Calculated properties

crystal	case	method	remark	Arrhenius Ea for molecular desorption at 250 °C [eV]	log10 A (s⁻¹), molecular desorption, 250 °C	log10 of the rate coefficient for molecular desorption in s⁻¹ at 150 °C	log10 of the rate coefficient for molecular desorption in s⁻¹ at 250 °C
SiOCH model surface of methylated a-SiO2 (2.8 Si-CH3/nm², 1.4 OH/nm²)	dicarbonyl(cyclopentadienyl)(ethyl)ruthenium adsorbed on a full inhibitor layer of (dimethylamino)trimethylsilane (bound by SiMe3(NMe2) + H* → SiC3H9* + C2H7N; 0.7 per nm²), surface cell area 1.45 nm²	transition-state theory on r2SCAN+rVV10	not checked against measurements; one patch of a glass that a learned potential made; the slab may have a lower form; with estimated vibrations	0.51	17.9	11.8	13.0